First-principles data

| Crystal | Symmetry | System | Functional | Result | experiment |
|---|---|---|---|---|---|
| β-NaFeO2-type ZnGeN<sub>2</sub> | - | - | r2SCAN with the gap of HSE06, with independent particles | extinction coefficient k of the film at 193 nm 0.66; index of refraction of the film at 193 nm 2.92 | - |
| CrTiTaO<sub>6</sub> | #149 | gap: HSE06, wavelength: 193, thickness: 500 | r2SCAN with independent particles and HSE06's gap | absorption coefficient at 193 nm 89.50 per μm; photovoltaic efficiency limit for an absorber thickness of 500 nm 0.7 %; high-frequency dielectric constant ε<sub>∞</sub> in the independent-particle approximation 5.51; Abbe number 19.2 | - |
| Mg4Zr13O30 | P1 | - | r2SCAN meta-GGA | magnetic moment per atom 0.00 Bohr magnetons per atom | - |
| ZnBeSe<sub>2</sub> | #115 | temperature: 300, grain: 20 | Boltzmann equation in r2SCAN | lattice thermal conductivity (κ<sub>xx</sub> + κ<sub>yy</sub> + κ<sub>zz</sub>)/3 at 300 K (r2SCAN, BTE) 22.38 W/m-K; minimum over directions of the lattice thermal conductivity κ<sub>l</sub> at 300 K from r2SCAN Boltzmann transport 18.19 W/m-K; κ<sub>L</sub> anisotropy (max/min) at 300 K from the r²SCAN phonon BTE 1.35; mean phonon Γ/ω at 300 K (r2SCAN BTE) 0.58 %; coherence fraction κ<sub>C</sub>/(κ<sub>P</sub> + κ<sub>C</sub>) at 300 K from r2SCAN BTE calculations 0.23 %; average lattice thermal conductivity at 300 K for a grain size of 20 nm (r2SCAN) 5.1 W/m-K | - |
| Sn<sub>2</sub>As<sub>3</sub> | #166 | - | r2SCAN meta-GGA | degree of current spin polarization (negative when minority-spin dominated) 0.00 %; smallest principal value of the plasma frequency tensor 7.19 eV; maximum plasma frequency over all directions 8.06 eV; ρλ product 9.8 10⁻¹⁶ Ω m²; resistivity × electron MFP, best axis 8.8 10⁻¹⁶ Ω m²; ρλ along the worst axis 10.4 10⁻¹⁶ Ω m² | - |
| Ag<sub>2</sub>Cr<sub>3</sub>Hf<sub>4</sub>Si<sub>3</sub>O<sub>24</sub> | #1 | - | r2SCAN meta-GGA | high-frequency dielectric constant 3.84; min. optical phonon freq. 32 cm-1; frequency of the highest optical mode at the Γ point (LO–TO splitting included) 1115 cm-1; maximum principal value of the hafnium Born effective charge tensor 7.70 e; maximum principal refractive index n<sub>max</sub> 2.00 | - |
| Be<sub>12</sub>AlB<sub>6</sub> | #12 | - | r2SCAN, for the best-conducting or the mean polarisation | energy of the first plasmon for the polarisation of highest conductivity or averaged over polarisations 2.56 eV | - |
| Ti4MoCN4 | I4/mmm | - | DFT (PBEsol) | modulus of rigidity (G) 200 GPa; modulus of elasticity 495 GPa | - |
| BeBON | R3m | - | HSE06 hybrid DFT | calculated band gap E<sub>g</sub> 6.48 eV | - |
| orthorhombic CaTiO3 | Pnma | (100) surface | r2SCAN meta-GGA | specific surface energy 1.15 J/m^2 | - |
| La2BeGeO6 | Fm-3m | - | HSE06 hybrid DFT | calculated smallest valence-to-conduction band separation at the same k-point 5.03 eV; bandgap calculated with spin–orbit coupling (SOC) 5.02 eV; density 7.16 g/cc; E<sub>hull</sub> (compound itself excluded from the hull) 181 meV per atom | - |
| NdOCl | P4/nmm | - | r2SCAN+rVV10 | formation energy -3.48 eV atom⁻¹ | formation enthalpy = -241.7 kcal/mol (298 K) |
| CsFe<sub>3</sub>Te<sub>3</sub> | #147 | - | r2SCAN meta-GGA | formation energy -0.38 eV atom⁻¹ | - |
| vysotskite (PdS) | #84 | - | r2SCAN meta-GGA | magnetic moment per atom 0.00 Bohr magnetons per atom | - |
| KNbTe<sub>2</sub> | #160 | - | r2SCAN meta-GGA | r2SCAN-calculated ε<sub>inf</sub> 12.83 | - |
| Mg<sub>2</sub>SiO<sub>4</sub> | #122 | - | HSE06 hybrid DFT | calculated smallest valence-to-conduction band separation at the same k-point 6.44 eV | Mg2SiO4 (forsterite, Pnma): band gap = 7.8 eV |